TiO₂ crystallized in the anatase phase, orthorhombic Imma film, (100) orientation, biaxial strain of -2%; r2SCAN+rVV10 (remark: not checked against measurements); strain energy with respect to the stress-free structure: 28.7 meV per formula unit; in-plane stress (σxx + σyy)/2 (tensile positive): -7.3 GPa
Ca-alloyed SrTiO₃ perovskite with 4 Ca on the Sr sublattice per 8 formula units, one quasi-random cell, (110) film at 0% biaxial strain, space group Pm; PBEsol (remark: not checked against measurements; the perovskite cell's tilts and polarity may come from its cation order; for one orientation of the dopants); strain energy with respect to the stress-free structure: 2.6 meV per formula unit